Calculated properties

AgGaTeS in #33, temperature: 300 by r2SCAN -> κL along the highest-κ direction at 300 K (r2SCAN, BTE) 1.06 W/mK, Tr(κL)/3 of the isotopically pure material at 300 K (BTE, r2SCAN functional) 0.98 W/mK, four-phonon scattering fraction for heat-carrying modes at 300 K from the Boltzmann transport equation with r2SCAN 21.9 %, r2SCAN BTE mean free path Λ50 at 50% thermal conductivity accumulation at 300 K 40.3 nm, r2SCAN phonon thermal conductivity in the a direction at 300 K from Boltzmann transport theory 1.06 W/mK, lattice thermal conductivity along the b axis at 300 K (BTE, r2SCAN) 0.97 W/mK
FrNb3O8 in R-3c, temperature: 300 by r2SCAN -> κL along the highest-κ direction at 300 K (r2SCAN, BTE) 1.96 W/mK, Tr(κL)/3 of the isotopically pure material at 300 K (BTE, r2SCAN functional) 1.39 W/mK, four-phonon scattering fraction for heat-carrying modes at 300 K from the Boltzmann transport equation with r2SCAN 6.3 %, r2SCAN BTE mean free path Λ50 at 50% thermal conductivity accumulation at 300 K 43.2 nm, r2SCAN phonon thermal conductivity in the a direction at 300 K from Boltzmann transport theory 1.10 W/mK, lattice thermal conductivity along the b axis at 300 K (BTE, r2SCAN) 1.10 W/mK
Zn2GeP2Se in I-4m2, temperature: 300 by r2SCAN -> κL along the highest-κ direction at 300 K (r2SCAN, BTE) 24.04 W/mK, Tr(κL)/3 of the isotopically pure material at 300 K (BTE, r2SCAN functional) 22.74 W/mK, four-phonon scattering fraction for heat-carrying modes at 300 K from the Boltzmann transport equation with r2SCAN 12.2 %, r2SCAN BTE mean free path Λ50 at 50% thermal conductivity accumulation at 300 K 197.2 nm, r2SCAN phonon thermal conductivity in the a direction at 300 K from Boltzmann transport theory 24.04 W/mK, lattice thermal conductivity along the b axis at 300 K (BTE, r2SCAN) 24.04 W/mK
PbFCl-type ZrOS by r2SCAN -> κL along the highest-κ direction at 300 K (r2SCAN, BTE) 19.02 W/mK
ZnBeP2ON4 in #36, temperature: 300, grain: 20 by r2SCAN -> κL along the highest-κ direction at 300 K (r2SCAN, BTE) 77.63 W/mK, Tr(κL)/3 of the isotopically pure material at 300 K (BTE, r2SCAN functional) 48.69 W/mK, four-phonon scattering fraction for heat-carrying modes at 300 K from the Boltzmann transport equation with r2SCAN 2.5 %, r2SCAN BTE mean free path Λ50 at 50% thermal conductivity accumulation at 300 K 153.5 nm, r2SCAN phonon thermal conductivity in the a direction at 300 K from Boltzmann transport theory 77.63 W/mK, lattice thermal conductivity along the b axis at 300 K (BTE, r2SCAN) 35.49 W/mK
CsIO3 in #160, temperature: 300 by r2SCAN -> κL along the highest-κ direction at 300 K (r2SCAN, BTE) 1.11 W/mK, Tr(κL)/3 of the isotopically pure material at 300 K (BTE, r2SCAN functional) 1.07 W/mK, four-phonon scattering fraction for heat-carrying modes at 300 K from the Boltzmann transport equation with r2SCAN 19.9 %, r2SCAN BTE mean free path Λ50 at 50% thermal conductivity accumulation at 300 K 7.8 nm, r2SCAN phonon thermal conductivity in the a direction at 300 K from Boltzmann transport theory 1.11 W/mK, lattice thermal conductivity along the b axis at 300 K (BTE, r2SCAN) 1.11 W/mK
ordered WTe0.5S1.5 in #6, temperature: 300 by r2SCAN+rVV10 -> κL along the highest-κ direction at 300 K (r2SCAN, BTE) 58.77 W/mK, Tr(κL)/3 of the isotopically pure material at 300 K (BTE, r2SCAN functional) 37.62 W/mK, four-phonon scattering fraction for heat-carrying modes at 300 K from the Boltzmann transport equation with r2SCAN 2.7 %, r2SCAN BTE mean free path Λ50 at 50% thermal conductivity accumulation at 300 K 162.5 nm, r2SCAN phonon thermal conductivity in the a direction at 300 K from Boltzmann transport theory 43.03 W/mK, lattice thermal conductivity along the b axis at 300 K (BTE, r2SCAN) 58.77 W/mK
Ba4ZrO6 in R-3c by r2SCAN -> κL along the highest-κ direction at 300 K (r2SCAN, BTE) 2.69 W/mK